Simulation summary

PBEsol on r2SCAN+rVV10 geometries gives rutile TiO2 with 1 Er for Ti and 1 F for O in 8 formula units (lowest arrangement found, stress-free, space group Cm, the ideal rutile cell's axes a ≤ b) (remark: not checked against measurements) a mean Z*_aa(O) of -2.86 e, an average Born effective charge of O along the b axis of -2.86 e, an average Born effective charge of O along the c axis of -3.36 e, a mean Z*_aa(F) of -1.62 e, an average Born effective charge of F along the b axis of -1.62 e and an average Born effective charge of F along the c axis of -1.85 e.

PBEsol on r2SCAN+rVV10 geometries predicts that perovskite-structured LaScO₃ ((001) epilayer with -1% biaxial strain, sp. gr. P21/m, pseudocubic a ≤ b) (remark: not checked against measurements) has a mean Z*_aa(O) of -2.80 e, an average Born effective charge of O along the b axis of -2.68 e and an average Born effective charge of O along the c axis of -2.78 e.

PBEsol on r2SCAN+rVV10 geometries gives perovskite-structured NdInO₃ (Pnma, stress-free, axes a_pc ≤ b_pc ≤ c_pc) (remark: not checked against measurements) a mean Z*_aa(O) of -2.31 e, an average Born effective charge of O along the b axis of -2.51 e and an average Born effective charge of O along the c axis of -2.51 e.

PBEsol on r2SCAN+rVV10 geometries gives Ba₂TiO₄ (Ruddlesden-Popper) ((001) film at +2% biaxial strain, space group Cmcm, the ideal Ruddlesden-Popper cell's axes a ≤ b) (remark: not checked against measurements) a mean Z*_aa(O) of -2.74 e, an average Born effective charge of O along the b axis of -2.74 e and an average Born effective charge of O along the c axis of -2.71 e.

PBEsol on r2SCAN+rVV10 geometries gives rutile TiO2 with 1 Zr for Ti in 8 formula units ((101) film clamped to the lattice of RuO2, space group P-1, the ideal rutile cell's axes) (remark: not checked against measurements; for one orientation of the dopants) a mean Z*_aa(O) of -3.18 e, an average Born effective charge of O along the b axis of -3.02 e and an average Born effective charge of O along the c axis of -3.66 e.

PBEsol on r2SCAN+rVV10 geometries predicts that a periodic stack of TiO₂ and HfO₂ (001) layers sharing one rutile lattice (space group P21/c, 2 cation layers alternating with 1, stress-free, rutile prototype axes with b ≥ a) (remark: not checked against measurements; the rutile cell can't hold a distortion that may lower it; functionals give different space groups) has a mean Z*_aa(O) of -2.97 e, an average Born effective charge of O along the b axis of -3.00 e and an average Born effective charge of O along the c axis of -3.53 e.

PBEsol on r2SCAN+rVV10 geometries predicts that a rutile cell of 16 TiO₂ formula units with 1 Ti replaced with Sr and 2 H inserted interstitially (lowest-energy arrangement identified, zero stress, space group P1, ideal rutile cell setting with a ≤ b) (remark: not checked against measurements; the rutile cell can't hold a distortion that may lower it) has a mean Z*_aa(O) of -2.86 e, an average Born effective charge of O along the b axis of -2.87 e, an average Born effective charge of O along the c axis of -3.40 e, a mean Z*_aa(H) of 0.84 e, an average Born effective charge of H along the b axis of 0.52 e and an average Born effective charge of H along the c axis of 0.40 e.

PBEsol on r2SCAN+rVV10 geometries predicts that a periodic stack of TiO₂ and HfO₂ (110) layers sharing one rutile lattice (cation planes per layer: 1 and 3 alternating, stress: 0, space group: Pm, axes: ideal rutile cell, a ≤ b) (remark: not checked against measurements) has a mean Z*_aa(O) of -2.70 e, an average Born effective charge of O along the b axis of -2.70 e and an average Born effective charge of O along the c axis of -3.10 e.

PBEsol on r2SCAN+rVV10 geometries gives perovskite SrTiO3 with 1 Y for Ti and 1 Nb for Ti in 8 formula units (lowest arrangement found, stress-free, space group P1, pseudocubic axes a ≤ b ≤ c) (remark: not checked against measurements) a mean Z*_aa(O) of -2.81 e, an average Born effective charge of O along the b axis of -2.91 e and an average Born effective charge of O along the c axis of -2.90 e.

PBEsol on r2SCAN+rVV10 geometries predicts that perovskite-structured SrZrO₃ ((110) thin film at a biaxial misfit strain of -2%, Pnma symmetry, a ≤ b in pseudocubic notation) (remark: not checked against measurements) has a mean Z*_aa(O) of -2.80 e, an average Born effective charge of O along the b axis of -2.80 e and an average Born effective charge of O along the c axis of -2.82 e.

PBEsol on r2SCAN+rVV10 geometries gives Sn-alloyed anatase TiO₂ with 4 Sn on the Ti sublattice per 8 formula units (single SQS, zero stress, space group P2221, ideal anatase axes with a ≤ b) (remark: not checked against measurements) a mean Z*_aa(O) of -2.57 e, an average Born effective charge of O along the b axis of -2.57 e and an average Born effective charge of O along the c axis of -2.39 e.

PBEsol on r2SCAN+rVV10 geometries gives perovskite CaTiO3 with 1 Al for Ti and 1 Nb for Ti in 8 formula units (lowest arrangement found, stress-free, space group P-1, pseudocubic axes a ≤ b ≤ c) (remark: not checked against measurements) a mean Z*_aa(O) of -2.99 e, an average Born effective charge of O along the b axis of -2.99 e and an average Born effective charge of O along the c axis of -2.99 e.